Simulation summary

Calculations on Sc3V3Tl2C2 [P-4m2] (-0.5% biaxial strain in the (110) plane) with PET-OMat-S (machine-learned potential) yield an energy relative to the unstrained cell of 0.584 meV/atom and a mean in-plane stress, positive in tension of -1.173 GPa.

With r2SCAN, we obtain for quartz (SiO2) [P3_221] ((0001) plane strained biaxially by +1.6%) an energy relative to the unstrained cell of 1.292 meV/atom and a mean in-plane stress, positive in tension of 1.390 GPa.

With PET-OMat-S (machine-learned potential), we obtain for Ge3Si [P-4m2] (-0.75% uniaxial strain along [100]) an energy relative to the unstrained cell of 0.507 meV/atom and a uniaxial stress, positive in tension of -0.940 GPa.

With MACE-MPA-0 (machine-learned potential), we obtain for rhombohedral BiRu2AsO6 [R3] (+1% biaxial strain parallel to (0001), zero out-of-plane strain) (remark: doubtful: it relaxed to a cell whose proportions differ from the given one's by over 8%) an energy relative to the unstrained cell of 1.847 meV/atom and a mean in-plane stress, positive in tension of 2.287 GPa.

Calculations on hexagonal Ge5C [P-62m] ((0001) plane strained biaxially by +1%) with PET-MAD-S 1.6 (machine-learned potential) yield an energy relative to the unstrained cell of 2.428 meV/atom and a mean in-plane stress, positive in tension of 2.044 GPa.

With LDA, we obtain for orthorhombic Ag5NiSn2 [Pmm2] (-2% uniaxial deformation along [100]) (remark: doubtful) an energy relative to the unstrained cell of 2.485 meV/atom.

Calculations on trigonal ordered Cd0.5Hg0.5S0.5Te0.5 [P3m1] ((0001) plane strained biaxially by +2%) with PBE yield an energy relative to the unstrained cell of 5.052 meV/atom and a mean in-plane stress, positive in tension of 1.256 GPa.

Calculations on NiAg2Cu4 [I4mm] (-1.5% biaxial strain in the (001) plane) with EAM (force field) yield an energy relative to the unstrained cell of 0.930 meV/atom and a mean in-plane stress, positive in tension of -0.789 GPa.

With MACE-MPA-0 (machine-learned potential), we obtain for tetragonal Mn2As [P4/nmm] (+1.2% uniaxial deformation along [110]) an energy relative to the unstrained cell of 1.034 meV/atom and a uniaxial stress, positive in tension of 1.973 GPa.

Calculations on SC16 GaAs ((111) plane strained biaxially by -3%) with r2SCAN+D3(BJ) yield an energy relative to the unstrained cell of 20.19 meV/atom and a mean in-plane stress, positive in tension of -5.384 GPa.

With PW91, we obtain for monoclinic InGa2N3 [Cm] (-3% uniaxial deformation along [010]) an energy relative to the unstrained cell of 7.875 meV/atom and a uniaxial stress, positive in tension of -6.454 GPa.

With MACE-MPA-0 (machine-learned potential), we obtain for trigonal CV2 [P-3m1] (+2.25% biaxial strain parallel to (0001), zero out-of-plane strain) an energy relative to the unstrained cell of 17.63 meV/atom and a mean in-plane stress, positive in tension of 10.90 GPa.

With optB86b-vdW, we obtain for B1 PbS ((001) plane strained biaxially by -1.5%) an energy relative to the unstrained cell of 6.416 meV/atom and a mean in-plane stress, positive in tension of -2.575 GPa.

Calculations on tetragonal ordered Sc0.6In0.4N [I4/mmm] ((001) plane strained biaxially by -1%) with revTPSS yield an energy relative to the unstrained cell of 3.747 meV/atom and a mean in-plane stress, positive in tension of -4.237 GPa.

With PET-OMat-S (machine-learned potential), we obtain for rhombohedral ordered CdS0.5Se0.25Te0.25 [R3m] ((0001) plane strained biaxially by -1%) an energy relative to the unstrained cell of 1.511 meV/atom and a mean in-plane stress, positive in tension of -0.818 GPa.

Calculations on trigonal ordered SnS1.75Se0.25 [P3m1] (ε = +4.5% along [0001], all other strain components zero) with PET-OMat-S+D3(BJ) (machine-learned potential) yield an energy relative to the unstrained cell of 3.568 meV/atom and a uniaxial stress, positive in tension of 1.129 GPa.